Simulation summary

LaNiAl$_2$ (space group Cmmm, no. 65) / DFT-PBEsol / net magnetic moment 0.00 μB per atom